Task: estimate the DFT-HSE06 result for Al on Si's site next to interstitial H in 4H-SiC in P63mc (4H polytype, charge -1, spin 1/2, on the quasi-cubic site of Si, about Cs symmetry, nucleus: H with 3 Si at 1.94 to 2.02 Å and 3 C at 2.06 to 2.12 Å, part of the defect and with the most spin) (remark: this charge is never the stable one).
Answer: isotropic ¹H hyperfine coupling a 1034 MHz, axial ¹H hyperfine coupling b (A∥ = a + 2b) 0.87 MHz, net spin on the atom (in its Voronoi cell) 0.481 electrons, net s spin on the atom (in its PAW sphere) 0.270 electrons and net p spin on the atom (in its PAW sphere) 0.002 electrons

Q: What does DFT-HSE06 give for a Si–H defect pair (Si(Hf)–H(i)) in baddeleyite-type hafnia (charge 0, spin 1/2, about C1 symmetry, nucleus: H with 1 O at 1.00 Å, part of the defect, 1.9 Å from the atom with the most spin) (remark: this charge is never the stable one)?
A: The isotropic ¹H hyperfine coupling a is -0.75 MHz, the axial ¹H hyperfine coupling b (A∥ = a + 2b) is 37.8 MHz, the net spin on the atom (in its Voronoi cell) is 0.231 electrons, the net s spin on the atom (in its PAW sphere) is 0.003 electrons and the net p spin on the atom (in its PAW sphere) is 0.022 electrons.

Task: estimate the r²SCAN on HSE06 geometries result for a F–H defect pair (F(O)–H(i)) in alpha-quartz silicon dioxide in P3_221, no. 154 (charge -1, spin 1/2, about C1 symmetry, nucleus: H with 2 Si at 1.63 to 1.82 Å, part of the defect, 1.82 Å from the atom with the most spin) (remark: this charge is never the stable one).
Answer: isotropic ¹H hyperfine coupling a 410 MHz, axial ¹H hyperfine coupling b (A∥ = a + 2b) 3.01 MHz and net spin on the atom (in its Voronoi cell) 0.232 electrons

Task: estimate the DFT-HSE06 result for a C–H defect pair (C(Al)–H(i)) in alpha-aluminum oxide (charge -1, spin 1/2, about C1 symmetry, nucleus: H with 1 C at 1.05 Å, part of the defect, 1.05 Å from the atom with the most spin) (remark: this charge is never the stable one).
Answer: isotropic ¹H hyperfine coupling a -21.6 MHz, axial ¹H hyperfine coupling b (A∥ = a + 2b) 20.6 MHz, net spin on the atom (in its Voronoi cell) 0.027 electrons, net s spin on the atom (in its PAW sphere) -0.005 electrons and net p spin on the atom (in its PAW sphere) 0.004 electrons

Task: estimate the PBEsol on HSE06 geometries result for a H–N defect pair (H(i)–N(i)) in wurtzite gallium(III) nitride (charge +1, spin 1/2, about C1 symmetry, nucleus: H with 1 N at 1.03 Å, part of the defect, 1.92 Å from the atom with the most spin).
Answer: isotropic ¹H hyperfine coupling a -12.2 MHz, axial ¹H hyperfine coupling b (A∥ = a + 2b) 8.31 MHz and net spin on the atom (in its Voronoi cell) 0.014 electrons

Task: estimate the DD-PBE0 on HSE06 geometries result for a H–O defect pair (H(i)–O(i)) in baddeleyite (zirconium dioxide) (charge 0, spin 1/2, about C1 symmetry, nucleus: H with 1 O at 0.97 Å and 1 Zr at 2.54 Å, part of the defect, 2.31 Å from the atom with the most spin) (remark: this charge is never the stable one).
Answer: isotropic ¹H hyperfine coupling a -17.6 MHz, axial ¹H hyperfine coupling b (A∥ = a + 2b) 13.7 MHz and net spin on the atom (in its Voronoi cell) 0.003 electrons